Computed values

Q: What does rev-vdW-DF2 give for AlH₂* on Al-terminated RuAl(100)?
A: The minimum Al(ads)-Al(surf) bond distance is 2.73 angstrom, the shortest Al-Ru distance (adsorbate Al, surface Ru) is 3.01 angstrom, the shortest H-Al distance (adsorbate H, surface Al) is 1.77 angstrom and the intra-adsorbate Al–H bond length is 1.76 angstrom.

Q: What does rev-vdW-DF2 give for AlH2Cp adsorbed on Al-terminated θ-CuAl2(001)?
A: The minimum Al(ads)-Al(surf) bond distance is 2.59 angstrom, the shortest H-Al distance (adsorbate H, surface Al) is 1.71 angstrom, the d_max(Al-C) within the adsorbate is 2.50 angstrom, the length of the longest C-C bond within the adsorbed species is 1.43 angstrom and the d_max(Al-H) within the adsorbate is 1.82 angstrom.

Task: estimate the rev-vdW-DF2 result for Al(CH3CH(CH2)CH3)2Cp adsorbed on Al-terminated Al3Ta(110) (remark: some starts fell apart, so it may be short-lived).
Answer: minimum Al(ads)-Al(surf) bond distance 2.65 angstrom, shortest Al-Ta distance (adsorbate Al, surface Ta) 2.97 angstrom, shortest C-Al distance (adsorbate C, surface Al) 2.23 angstrom, d_max(Al-C) within the adsorbate 2.31 angstrom and length of the longest C-C bond within the adsorbed species 1.55 angstrom